According to PBE, a sheet of HfSSe (two layers, parallel, S over S) has a theoretical smallest direct gap of 1.549 eV. At the LDA level, a two-dimensional structure of Ga₂TeSe (two layers, turned 180°, Se over a hollow) shows a theoretical smallest direct gap of 0.827 eV.